First-principles data

Calculations on tetragonal MnNi2Pt (space group P4/mmm) with DFT-r2SCAN yield an interband imaginary permittivity ε″ at 3 eV of 18 and an interband imaginary permittivity ε″ at 5 eV of 5.2.
Calculations on orthorhombic GaN4Zr6 (space group Cmcm) with DFT-r2SCAN yield an interband imaginary permittivity ε″ at 3 eV of 11 and an interband imaginary permittivity ε″ at 5 eV of 7.1.
With DFT-r2SCAN, we obtain for monoclinic Ca5Mg4 (space group C2/m) an interband imaginary permittivity ε″ at 3 eV of 3.4 and an interband imaginary permittivity ε″ at 5 eV of 2.8.
Calculations on trigonal Ga2Ni2Zn (space group P-3m1) with DFT-r2SCAN yield an interband imaginary permittivity ε″ at 0.5 eV of 33, an interband imaginary permittivity ε″ at 0.75 eV of 22, an interband imaginary permittivity ε″ at 1 eV of 13, an interband imaginary permittivity ε″ at 1.25 eV of 16, an interband imaginary permittivity ε″ at 1.5 eV of 16 and an interband imaginary permittivity ε″ at 2 eV of 9.3.